Simulation summary

Compound & Space group & Case & Theory & Remark & Result \\
\hline
Si3H8* dissociation to SiH3SiH2SiH2* + H* on the Si-terminated (011) surface of MnP-type RhSi, axes ordered b < a < c, with a precoverage of 12.6 Si per nm² & - & lateral cell area: 1.58 nm² & r²SCAN+rVV10//rev-vdW-DF2 & the same calculation in rev-vdW-DF2 missed its lab check on clean surfaces' barriers; the search may have missed a lower arrangement of the layer & transition-state energy relative to the adsorbed reactant 0.26 eV; reverse activation barrier from the separately adsorbed products 1.23 eV; transition-state level on the energy profile, with the gas-phase reactant as zero -0.30 eV \\
Sb2 Te3 & - & Sb primary knock-on atom (PKA), tetradymite, 140-atom cell, T = 0 K, lattice relaxed with r2SCAN+rVV10, knock-on atom with 6 Te neighbours, launched along [-0.38 -0.62 1 0.15], 31° from pointing straight at a bonded neighbour, 1.5 Å miss distance from the Te atom 2.6 Å ahead & r²SCAN molecular dynamics & - & peak kinetic energy of any non-PKA atom (6.91 eV recoil) 3.1 eV; peak kinetic energy of any non-PKA atom (7.57 eV recoil) 3.4 eV; peak kinetic energy of any non-PKA atom (8.29 eV recoil) 3.7 eV \\
Si(110)–H surface & - & gain peak (mostly the Si-H stretch of SiH bonded to Ge and two Si) in the infrared difference spectrum (after less before, reacting groups only, field normal to the surface, 20 cm-1 line width) of the step H* + H* → H2(g) (at two bonded surface atoms (Si-H and Ge-H)), A_cell = 1.3 nm² & r²SCAN+rVV10 & not checked against measurements; the product may have lower forms & integrated absorption intensity A gained per cell, as for one IR line of equal height 9.6 km/mol \\
one hydrogen atom on free-standing monolayer hexagonal BN with a 21.8° tilt boundary made of pentagons and heptagons, with B–B bonds & - & TS geometry for translocation, relaxed defect not the same on both sides, one termed the upper side & HSE06-D3(BJ) on r²SCAN+rVV10 geometries & the gap may be that of the cell's other boundary & calculated occupied–unoccupied gap at the Brillouin-zone centre (96-atom periodic sheet) 1.56 eV \\
h-BN & P63/mmc & Al on B's site, at the measured lattice, charge -1, spin 1/2, about Cs symmetry, nucleus: B with 3 N at 1.44 to 1.45 Å, 2.53 Å from the atom with the most spin, mean of 2 alike & PBEsol on HSE06 geometries & this charge is never the stable one & a_iso(¹¹B) -0.35 MHz; b(¹¹B) (A∥ = a + 2b) 1.71 MHz; ¹¹B quadrupolar coupling constant C_Q 3.33 MHz; Voronoi spin population of the atom 0.027 electrons \\
OH-terminated α-cristobalite SiO2(101) with 4.9 OH nm⁻² as single silanols & - & reaction B-O-H* + SiH3(NiPr2) → B-O-SiH3* + HNiPr2 (next cycle's ligand exchange; following O-H* + BCl3 → O-BCl2* + HCl and then O-BCl2* + H2O → O-BCl(OH)* + HCl and then O-BCl(OH)* + H2O → O-B(OH)2* + HCl; the grafted B is bonded to one O of the surface), lateral cell size 1.63 nm² & HSE06-D3(BJ)//r²SCAN+rVV10 & r2SCAN+rVV10 missed its lab check on barriers & activation energy E_a measured from the adsorbed state 0.33 eV; transition state energy E_TS referenced to the non-interacting reactants -0.46 eV; reverse barrier height measured from the adsorbed product state 0.46 eV; overall barrier for reaction and desorption, taken as the largest uphill energy difference from any earlier to any later state 0.39 eV \\
the reaction CH2N(CH2)CH2CH2N* → CH2CH2N(CH2)CH2* + N* on Al-terminated Ni2Al3(10-11) & - & - & rev-vdW-DF2 & - & breaking C-N bond distance at the TS 2.29 angstrom; magnitude of the imaginary frequency at the transition state in the rigid-slab approximation 420 cm⁻¹; transition-state net Bader charge of the adsorbate -3.75 e; ΔE_ZPE‡ for the forward reaction -0.12 eV \\
3C-SiC(001)-2×1, otherwise covered with H & - & reaction H2(g) + Cl* → H* + HCl(g) (exchange with a surface group; the two bonds swap partners) at a surface Si atom, neighbouring Si capped by H, 1.52 nm² simulation cell & transition-state theory on RPBE//r²SCAN+rVV10 & not checked against measurements & log10 r (r in s⁻¹ per free site), from the gas phase at 1 Torr and 1100 °C -4.0; log10 r (r in s⁻¹ per free site), from the gas phase at 1 Torr and 1350 °C -2.7; log10 r (r in s⁻¹ per free site), from the gas phase at 1 Torr and 1600 °C -1.7 \\